Computed values

GGA-PBE predicts that SnO2 (P42/nmc) (remark: without LO-TO splitting) has a highest optical phonon frequency at Γ of 685 cm-1. In the lab, SnO2 (rutile, P42/mnm) shows a highest zone-centre phonon of 776 cm⁻¹ (B2g Raman).
GFN1-xTB (tight binding) predicts that an atomically thin sheet of PtSe₂ (platinum diselenide) (uniaxial ΔL/L0 = -0.5% along the in-plane direction orthogonal to a shortest lattice vector) (remark: without LO-TO splitting) has a highest optical phonon frequency at Γ of 219 cm-1.